Calculated properties

We ran harmonic transition-state theory on r2SCAN+rVV10//rev-vdW-DF2 on the elementary step SiI₃CH₃(ad) → CH₃(ad) + SiI₃(ad) on TiSi(210) terminated by Si atoms (axis order b < c < a) (remark: the same calculation in rev-vdW-DF2 missed its lab check on barriers; only an estimate, as no saddle converged; further bonds break past the saddle) and found that its log₁₀ of the surface reaction probability per collision from the gas phase at 300 °C is -0.7. We ran RPBE//r2SCAN+rVV10 on the etch step (*Si)SiHF2 + HCl(g) → *SiH + SiHClF2(g) (HCl breaking the last Si-Si back bond) on H-terminated Si(111) (one H per surface Si atom) (1.15 nm² supercell) (remark: not checked against measurements) and found that its pre-reaction adsorption energy (negative = favorable) is 0.02 eV, its E(separated products) − E(separated reactants) is -0.98 eV, its energy of the adsorbed products relative to the separated reactants is -0.86 eV and its E_des of the gaseous product is -0.11 eV. When butanoic acid adsorbed on amorphous SiO₂ surface bearing 4.1 OH groups per nm² (1.45 nm² surface unit cell) is calculated with r2SCAN+rVV10 (remark: not checked against measurements; one patch of a glass that a learned potential made; the slab has a lower form), the adsorption energy for molecular (undissociated) adsorption, negative if favourable is -1.33 eV. When the band of the skeletal bend at N bonded to two C, Hf and Si (mixed with the skeletal bend at Si bonded to two C, N and O; one mode per cell) at the reacting site after the step O-H* + SiMe2(NMe2)2 → O-SiMe2(NMe2)* + HNMe2 on hydroxylated m-HfO₂(1̄11) with 2.3 terminal and 2.3 bridging OH groups per nm² (1.3 nm² supercell) is calculated with rev-vdW-DF2 (remark: such values missed their lab check in r2SCAN+rVV10; the product may have lower forms), the harmonic vibrational wavenumber ν̃ is 450 cm-1. When SiCl₃OCH(CH₃)₂* → SiCl₂OCH(CH₃)₂* + Cl* on the Si-terminated C54-TiSi₂(111) surface is calculated with r2SCAN+rVV10//rev-vdW-DF2 (remark: not checked against measurements), the reaction energy relative to isolated adsorbed species, without coadsorbate interactions is -0.66 eV. When the reaction SiH4(g) → SiH3* + H* (dissociative adsorption; SiH3 goes to the As atom and H to the Al atom) at two bonded surface atoms (bare Al and bare As) on clean (110) surface of AlAs (1.36 nm² surface cell) is calculated with r2SCAN+rVV10, the final-state Si–As bond length (new bond) is 2.34 angstrom and the final-state H–Al bond length (new bond) is 1.59 angstrom. We ran r2SCAN-D4//ωB97X-D3(BJ) on the dissociation of HfHF₃ into HfHF₂ and F in the gas phase (remark: not checked against measurements) and found that its ΔE_diss(0 K) is 7.11 eV. We ran rev-vdW-DF2 on the reaction Zr(Cp)* + H* → Zr* + CpH* on Si-terminated ZrSi2(021) (axes c < a < b) (remark: this method puts whole depositions too far uphill) and found that its reaction energy relative to isolated adsorbed species, without coadsorbate interactions is 1.91 eV. When an O atom (bonded to 1 In, 1 Ga and 2 Zn; 2.85 Å from the defect) at an O vacancy (charge 0; the missing O was bonded to 2 Ga and 1 Zn; nearest metals Ga at 1.4 Å, Ga at 1.5 Å, Zn at 2.8 Å, In at 2.9 Å and In at 3.4 Å) in amorphous-phase InGaZnO₄ is calculated with DFT (r2SCAN) (remark: such values missed their lab check; a learned potential made the glass; includes a lasting rearrangement of the glass), the ¹⁷O quadrupole coupling constant (C_Q) is -2.54 MHz and the electric field gradient asymmetry parameter is 0.40. When a Mn atom occupying a C lattice site in 4H-silicon carbide in P63mc, no. 186 (manganese shifted off the quasicubic carbon position in the 4H phase, akin to an interstitial with an adjacent vacancy, net charge +2, 3 unpaired electrons) is calculated with DFT-PBEsol (remark: from a small supercell, whose images affect the defect strongly), the shortest Mn–C distance among the neighbors of Mn and of its initial site is 2.04 angstrom, the Mn–C stretching force constant for the nearest C among the neighbors of Mn and of its initial site is 7.7 eV/Å², the Mn–C distance for the 2nd to 3rd nearest C atoms among the neighbors of Mn and of its initial site is 2.04 angstrom, the Mn–C stretching force constant for the 2nd to 3rd nearest C atoms among the neighbors of Mn and of its initial site is 7.2 eV/Å², the Mn–Si distance for the 3 nearest Si atoms among the neighbors of Mn and of its initial site is 2.21 angstrom and the Mn–Si stretching force constant for the 3 nearest Si atoms among the neighbors of Mn and of its initial site is 11.3 eV/Å². We ran ωB97M-V/SMD//B3LYP-D4 on the second transition state in the aqueous cleavage of the Ge-Si bond of GeH2(SiH3)-SiH3 (a cluster model of SiGe) by water (helped by F⁻) (3 further explicit waters, etchant at 1 mol/L, direct path with no adduct; at this point: 2 H transfers) and found that its IAO charge on the central Ge atom is 0.63 e and its intrinsic atomic orbital (IAO) charge of the departing silicon is -0.07 e. We ran hybrid DFT (HSE06) on adsorbed Se atom (Se_ad) on free-standing monolayer 1T-SnSe₂ (remark: such sites, shapes and spins missed their lab check) and found that its net magnetic moment from spin at q = +2 is 0.0 μB, its net magnetic moment from spin at q = +1 is 1 μB and its net magnetic moment from spin at q = 0 is 0.0 μB. We ran r2SCAN on PBEsol geometries on aluminum atoms randomly occupying ruthenium lattice sites in Ru₂Al₃ in I4/mmm (c = 3.0/100 per lattice site, or 8% relative to Ru sites only) and found that its approximate Al share of the projected DOS at the Fermi level is 13 % and its approximate Ru share of the projected DOS at the Fermi level is 87 %. We ran r2SCAN-D4/SMD//B3LYP-D4 on the attack of OH⁻ on Si(OH)₃-OHf(OH)₃ (a cluster representing hafnium silicate) that breaks the Si–O bond in water (3 added explicit waters, c(etchant) = 1 mol/L, associative path instead of the lowest path located) (remark: this method missed its lab check; the metal has fewer neighbors than in many solids, so may react far more easily than its film; the metal may hold too few waters; forms with a further bridge, which can be much lower, were left out) and found that its Gibbs energy of activation at 25 °C taken as the largest increase from the reactants or any preceding minimum is 76.5 kJ mol⁻¹. We ran rev-vdW-DF2 on SiHN(C(CH₃)(NCH(CH₃)₂))(CH(CH₃)₂) on the Co/Si-terminated CoSi₂(110) surface and found that its smallest bond length between C of the adsorbate and Si of the surface is 2.02 angstrom, its smallest bond length between N of the adsorbate and Si of the surface is 1.76 angstrom, its smallest bond length between Si of the adsorbate and Co of the surface is 2.14 angstrom, its shortest bond from adsorbate Si to surface Si is 2.58 angstrom, its length of the C–C bond in the adsorbed state is 1.53 angstrom and its longest C–N bond in the adsorbed species is 1.50 angstrom. When zinc blende GaN with Ca on 4.17% of the cation sites and Zr on 4.17% of the cation sites (stress-free, one quasi-random Ga44Ca2Zr2N48 cell) is calculated with HSE06 on r2SCAN+rVV10 geometries (remark: not checked against measurements), the energy difference from the wurtzite phase, E − E_wurtzite is 40.0 meV per formula unit. When the conversion of adsorbed Al(C₂H₅)₂ and adsorbed Ta(CH₃)₃Cl₂ into adsorbed Al(C₂H₅)₂Cl and adsorbed Ta(CH₃)₃Cl on Al-terminated Al₃Ta(110) is calculated with optB88-vdW//rev-vdW-DF2 (remark: the same calculation in rev-vdW-DF2 missed its lab check; an adsorbed state has a lower form, perhaps behind a barrier; a lower minimum lies just before the saddle; the top lies below the separated reactants or products), the transition-state energy relative to the separately adsorbed reactants is -0.66 eV. When the reaction O-[C4H12NSi]* + HfCl4 → O-HfCl3* + [C4H12NSi]Cl at a full inhibitor layer of bis(dimethylamino)dimethylsilane (bound by SiMe2(NMe2)2 + H* → SiC4H12N* + C2H7N; 3.1 per nm²) on amorphous Ta₂O₅ surface bearing 4.7 OH groups per nm² (at a gas pressure of 10 Pa, in a 1.27 nm² simulation cell) is calculated with transition-state theory on r2SCAN+rVV10 (remark: not checked against measurements; one patch of a glass that a learned potential made; the slab has a lower form; with estimated vibrations), the log10(ν / s⁻¹) of the reaction out of the adsorbed state at 250 °C is 10.8 and the log10[k(250 °C)/s⁻¹] for the adsorbed precursor state reacting is -4.3. When the reaction CuCl* → Cu* + Cl* on Al-terminated θ-CuAl2(001) precovered with 2.7 Al per nm² (1.46 nm² surface supercell) is calculated with harmonic transition-state theory on RPBE//rev-vdW-DF2 (remark: the surface itself rearranges; an adsorbed state may be short-lived; the saddle has no imaginary mode on a rigid slab), the log10 k_fwd (s⁻¹) at 200 °C is 12.3, the log10 k_fwd (s⁻¹) at 300 °C is 12.3 and the log10 k_fwd (s⁻¹) at 400 °C is 12.3. We ran r2SCAN + spin-orbit coupling + Boltzmann transport with a constant mean free path on Pt₇Cu in Fm3̄m (at the r2SCAN equilibrium geometry) (remark: the same calculation in r2SCAN missed its lab check; the mean Hall coefficient's sign depends on the scattering that is assumed) and found that its ordinary low-field Hall coefficient RH at 295 K (negative for electrons) is 0.064 ×10⁻¹⁰ m³/C. When interstitial F in IrAl in Pm-3m (under 1 bar each of HF and H2, if no compound forms) is calculated with PBEsol on rescaled r2SCAN geometries (remark: not checked against measurements; the real crystal is probably full of vacancies, unlike this ideal one), the base-10 logarithm of the solid solubility of fluorine at 100 °C in atoms per matrix atom is -67.9, the base-10 logarithm of the solid solubility of fluorine at 400 °C in atoms per matrix atom is -39.5 and the base-10 logarithm of the solid solubility of fluorine at 800 °C in atoms per matrix atom is -26.2. When F interstitial in amorphous In-Ga-Zn-O (In:Ga:Zn = 1:3:2) (Q = -1, fluoride ion, CN = 2, F–Zn/F–Ga distances 2.03/2.03 Å) is calculated with DFT (r2SCAN) (remark: a learned potential made the glass), the highest harmonic frequency from a partial Hessian of the defect atoms only is 346 cm-1 and the net Bader charge of that fluorine atom is -0.81 e. We ran r2SCAN-D4/SMD//B3LYP-D4 on the aqueous cleavage of the Si-O bond of Si(OH)F2-OSiH3 (a cluster model of SiO2) by H2O2 (keeping its O-O bond) (3 further explicit waters, etchant at 1 mol/L, associative path) (remark: this method missed its lab check; the change with temperature is unreliable) and found that its log10 of the per-bond transition state theory rate in s⁻¹ at 80 °C in 1 M etchant is 2.1. When a Si dangling bond (backed by three O) near the interface of SiO2 on Si(001) (model 2) (2.6 Å into the amorphous SiO2 from interface 1, total charge 0, reaction: Si-H + HCl → Si-Cl + H2) is calculated with r2SCAN + transition-state theory with a kT/h prefactor (remark: one path at one site in one model; not checked against measurements), the base-10 logarithm of the zero-point-corrected forward rate in s⁻¹ at 125 °C is -11.0, the base-10 logarithm of the zero-point-corrected forward rate in s⁻¹ at 400 °C is -1.0, the zero-point-corrected log10 of the reverse reaction rate in s⁻¹ at 125 °C is -17.5 and the zero-point-corrected log10 of the reverse reaction rate in s⁻¹ at 400 °C is -4.9. We ran transition-state theory on RPBE-D3(0) on r2SCAN+rVV10 geometries on one He atom interacting with a free-standing 1H-WS₂ monolayer containing one V_S on its top face (remark: not checked against measurements; rough, by a factor of ten or more; no tunnelling) and found that its common logarithm of the passage rate in s⁻¹ through one opening from gas at 1 bar and 25 °C is -93.8 and its common logarithm of the passage rate in s⁻¹ through one opening from gas at 1 bar and 400 °C is -37.9. When the gas-phase dissociation Co(CO)(NO)(N2)⁻ → Co(CO)(NO)⁻ + N2 is calculated with ωB97M-V//ωB97X-D3(BJ) (remark: not checked against measurements; the double hybrid and the other functionals disagree; spin-contaminated), the dissociation energy at 0 K is 0.20 eV. We ran B2GP-PLYP-D3(BJ)//ωB97X-D3(BJ) on the electron-impact fragmentation of CClBr gas into the cation CBr⁺ and the atomic anion Cl⁻ (remark: not checked against measurements) and found that its 0 K thermochemical threshold energy is 8.50 eV. We ran rev-vdW-DF2 on CH₃N(CH₂)NH₂ on the (0001) surface of cobalt and found that its smallest bond length between C of the adsorbate and Co of the surface is 2.02 angstrom, its smallest bond length between N of the adsorbate and Co of the surface is 2.06 angstrom, its longest C–N bond in the adsorbed species is 1.48 angstrom and its length of the N–N bond in the adsorbed state is 1.46 angstrom. We ran RPBE//rev-vdW-DF2 on the reaction Ru(tmm)(CO)3* → Ru(CH2C(CH)CH2)(CO)3* + H* on Ru(0001) precovered with 3.1 tmm per nm² (1.59 nm² cell, tmm: trimethylenemethane) (remark: the reactant is unbound in this method, so this means little) and found that its barrier height from the adsorbed reactant to the transition state is 3.53 eV. We ran DFT (r2SCAN) on an N vacancy near the interface of Si₃N₄ on the polar faces of GaN (3.3 Å into the GaN from interface 2, the N face, (000-1), of GaN against Si3N4, at a site bonded to 4 Ga, Fermi level at the VBM of GaN, against N2 molecules) (remark: one site in one model; not checked against measurements) and found that its defect formation energy in charge state +3 is 1.34 eV, its defect formation energy in charge state +2 is 1.43 eV, its defect formation energy in charge state +1 is 1.53 eV, its defect formation energy in charge state 0 is 3.78 eV and its defect formation energy in charge state -1 is 6.18 eV. When the dication [Sc(OH)(H₂O)₅]²⁺ in water (singlet with an octahedral ligand arrangement) is calculated with B3LYP-D4/C-PCM with 12 explicit outer waters, the mean Sc–O(hydroxo) distance is 1.974 angstrom, the mean scandium–oxygen distance for inner-sphere water ligands is 2.173 angstrom, the average number of hydrogen bonds donated to outer-sphere water molecules is 10 and the mean number of hydrogen bonds donated to the solute by outer-shell water molecules is 2.5. We ran r2SCAN+rVV10 on wurtzite AlN with B on 16.7% of the cation sites and Lu on 16.7% of the cation sites (stress-free, one quasi-random Al32B8Lu8N48 cell) and found that its cell volume divided by the number of cation sites is 21.23 Å³, its axial ratio c/a is 1.558 and its average internal structural parameter u is 0.3881.